First-principles data

Na2TaBiO6 (#225) was studied in HSE06, where its calculated band gap equals 2.56 eV. ordered K1.5Na0.5Mo0.5W0.5O4 (#156) was studied in SCAN0, where its calculated band gap equals 7.35 eV. MnCoNi3 (Cm) was studied in AM05, where its calculated band gap equals 0.00 eV. MoPt2-type VPt2 (Immm) (-1% biaxial strain in the (001) plane) was studied in WC, where its calculated band gap equals 0.00 eV. In2GaP2Sb (#8) was studied in HSE12+SOC, where its calculated band gap equals 0.78 eV. Hf8CuRuRh2 (#139) was studied in SOGGA11, where its calculated band gap equals 0.00 eV. Within HSE06, W2Mo4Co3Ru (#38) is found to have a calculated band gap of 0.00 eV. GeS2 (#137) was studied in LDA, where its calculated band gap equals 0.97 eV. Measurements on GeS2 (amorphous) find an optical gap of 3.07 eV (298 K, Tauc gap).